Relaxed structures from a DFT study of the aqueous cleavage of the Sc-N bond of ScF2(H2O)-NHSc(OH)2(H2O) (a cluster model of ScN) by F⁻; 3 further explicit waters

They can include metastable forms and fragments. Learned potentials proposed many of the starting structures.

The reactants' complex (3 F, 13 H, 1 N, 7 O and 2 Sc atoms, charge -1, singlet), relaxed in B3LYP-D4 in a continuum of water:
26
pbc="F F F"
O 0.915 3.495 -0.527
Sc 0.276 1.658 -0.625
O 2.03 0.875 -1.725
O -0.83 0.849 -2.088
N 0.869 0.28 0.971
Sc 0.901 -1.798 0.305
O -1.106 -1.39 -0.611
F -0.062 -3.211 1.282
F 2.62 -2.183 1.151
F -2.7 -0.209 1.051
O -1.753 -1.789 2.966
O 1.658 -1.715 -1.566
O -1.594 1.95 0.471
H 0.957 4.201 -1.186
H 1.984 -0.14 -1.749
H 2.916 1.108 -1.407
H -0.45 0.709 -2.967
H 0.232 0.383 1.767
H 1.799 0.51 1.333
H -1.771 -1.025 0.042
H -2.079 1.089 0.746
H -2.132 -1.169 2.295
H 1.105 -1.961 -2.321
H -1.163 -2.366 2.44
H -1.052 -0.673 -1.302
H -1.569 2.521 1.254

The products' complex (3 F, 13 H, 1 N, 7 O and 2 Sc atoms, charge -1, singlet), relaxed in B3LYP-D4 in a continuum of water:
26
pbc="F F F"
O 0.331 2.773 2.229
Sc 0.189 1.819 0.471
O -1.012 0.252 1.13
O 1.59 0.466 -0.15
N 1.667 3.481 -0.313
Sc -0.528 -3.107 -0.615
O -1.777 -1.224 -0.889
F 0.729 -4.537 -0.179
F -0.859 -3.578 -2.48
F -2.114 -3.941 0.172
O 0.005 -2.12 1.341
O 1.091 -1.754 -1.292
O -1.109 2.574 -0.857
H -0.129 2.425 3.005
H -1.74 0.445 1.739
H 2.475 0.752 -0.416
H -1.587 -0.572 -0.139
H 2.569 3.475 0.171
H 1.872 3.388 -1.311
H -2.736 -1.362 -0.889
H -0.283 -2.584 2.141
H -0.374 -1.18 1.396
H 1.295 -0.854 -0.827
H 1.103 -1.57 -2.244
H 1.278 4.419 -0.184
H -1.946 2.115 -1.012

An intermediate (3 F, 13 H, 1 N, 7 O and 2 Sc atoms, charge -1, singlet), relaxed in B3LYP-D4 in a continuum of water:
26
pbc="F F F"
O 2.637 -0.361 0.522
Sc 1.068 0.844 1.051
O 1.749 1.459 2.814
O 1.098 1.864 -0.708
N -0.264 -0.861 0.968
Sc -0.658 -1.84 -1.031
O 1.525 -2.275 -0.796
F -1.213 -3.518 -0.182
F -0.562 -2.645 -2.839
F -2.468 -1.004 -1.089
O -2.623 1.552 -0.434
O 0.033 0.004 -2.16
O -0.8 2.081 1.446
H 3.258 -0.693 1.185
H 1.372 2.196 3.313
H 0.642 -0.204 -2.883
H 0.616 2.698 -0.796
H 0.132 -1.613 1.541
H -1.177 -0.662 1.385
H 2.039 -1.547 -0.288
H -1.205 1.967 2.319
H -2.604 0.591 -0.675
H 0.451 0.78 -1.654
H -3.54 1.737 -0.183
H 2.022 -2.452 -1.608
H -1.525 1.903 0.781

The products' complex (3 F, 13 H, 1 N, 7 O and 2 Sc atoms, charge -1, singlet), relaxed in B3LYP-D4 in a continuum of water:
26
pbc="F F F"
O -0.329 3.519 1.327
Sc 0.002 1.732 0.501
O -1.631 0.739 1.262
O 1.315 0.445 1.383
N 1.915 2.722 -0.47
Sc -0.472 -2.862 -0.62
O -2.047 -1.475 0.085
F 1.086 -3.797 -1.363
F -1.754 -3.356 -2.02
F -0.98 -4.255 0.664
O 0.707 -2.012 1.055
O 0.262 -1.109 -1.77
O -0.557 1.316 -1.415
H -1.136 3.682 1.835
H -1.765 0.669 2.218
H 2.27 0.581 1.327
H -2.804 -1.332 -0.502
H 2.584 3.066 0.223
H 2.428 2.07 -1.069
H -1.885 -0.583 0.582
H 0.526 -2.371 1.936
H 0.966 -1.025 1.187
H 1.196 -1.058 -2.017
H -0.067 -0.149 -1.651
H 1.672 3.523 -1.058
H -1.501 1.322 -1.63

The reactants' complex (3 F, 13 H, 1 N, 7 O and 2 Sc atoms, charge -1, singlet), relaxed in B3LYP-D4 in a continuum of water:
26
pbc="F F F"
O -0.505 3.655 -0.114
Sc -0.469 1.71 -0.325
O 1.06 1.651 -1.904
O -1.659 0.705 -1.603
N 0.957 0.555 0.807
Sc 1.291 -1.574 0.073
O -0.918 -1.61 -0.509
F 3.086 -1.621 0.868
F 1.298 -3.499 -0.387
F -2.012 -1.218 1.863
O 0.374 -2.093 2.101
O 1.761 -0.786 -1.757
O -1.843 1.232 1.322
H -0.809 4.341 -0.724
H 1.404 0.673 -1.93
H 1.838 2.218 -1.788
H -1.507 0.78 -2.556
H 0.736 0.527 1.806
H 1.884 0.988 0.753
H -1.464 -1.55 0.317
H -2.737 1.605 1.277
H 0.361 -3.038 2.318
H 1.623 -1.293 -2.569
H -0.583 -1.784 2.138
H -1.219 -0.823 -1.047
H -1.946 0.249 1.571

A reactant or product on its own (2 F, 7 H, 1 N, 4 O and 2 Sc atoms, singlet), relaxed in B3LYP-D4 in a continuum of water:
16
pbc="F F F"
O -0.539 1.293 -2.183
Sc 0.206 -0.291 -1.379
O 0.479 -1.817 -2.525
O 1.953 0.216 -0.275
N -1.124 -0.804 0.246
Sc -0.887 0.396 2.017
O 1.046 0.877 2.007
F -1.377 -0.634 3.559
F -2.022 1.917 1.81
H -0.835 1.536 -3.07
H 0.369 -1.975 -3.472
H 2.707 -0.392 -0.223
H 1.711 0.511 0.684
H -0.991 -1.793 0.49
H -2.097 -0.73 -0.074
H 1.401 1.692 2.391
